[optB88-vdW] Sn3PbS2Se2, atomically thin sheet, biaxial in-plane strain ε = +1.5% (remark: doubtful): electron affinity (EA) = 3.38 eV
[AM05] hafnium titanium nitride HfTi5N6 (space group #12): electronic density of states near the Fermi level (within about 0.4 eV) = 0.392 states/eV per atom
[DFT (LDA)] monoclinic Cr3Se4, uniaxial strain ∥ [010]: +0.8%: magnetization M = 1.42 μB per atom
[hybrid DFT (HSE06)] titanium tin carbide Ti3SnC4 (space group #215): calculated energy gap = 2.27 eV